Calculated properties

Task: estimate the r2SCAN+D4 result for CuScCl4 in Pc, monoclinic.
Answer: mass density 2.99 g/cm³ and energy relative to competing phases 48 meV per atom

Q: What does r2SCAN+rVV10 give for Y3RuI3 in P21/m, monoclinic?
A: The mass density is 5.63 g/cm³, the energy relative to competing phases is -9 meV per atom, the cohesive energy per atom is 4.58 eV/atom and the density of states at the Fermi level is 0.27 per eV per atom.

Task: estimate the r2SCAN+rVV10 result for SrPb2Se3 in P-3m1.
Answer: mass density 6.91 g/cm³, energy relative to competing phases 19 meV per atom and cohesive energy per atom 3.94 eV/atom

Q: What does GGA-PBEsol give for Th2Sb2AsSe in P4mm, tetragonal?
A: The mass density is 9.27 g/cm³ and the density of states at the Fermi level is 0.27 per eV per atom.

Q: What does GGA-PBEsol give for Ca2Pt2Al in C2/c?
A: The mass density is 7.91 g/cm³ and the density of states at the Fermi level is 0.38 per eV per atom.

Q: What does GGA-PBEsol give for NaLiY2O4 in C2, monoclinic?
A: The mass density is 4.35 g/cm³.

Task: estimate the r2SCAN meta-GGA result for GeP2 in Pmc21, orthorhombic.
Answer: mass density 3.16 g/cm³ and cohesive energy per atom 3.56 eV/atom

Q: What does r2SCAN meta-GGA give for La2Mg in P-62m, hexagonal?
A: The mass density is 5.09 g/cm³, the cohesive energy per atom is 3.23 eV/atom and the density of states at the Fermi level is 0.984 per eV per atom.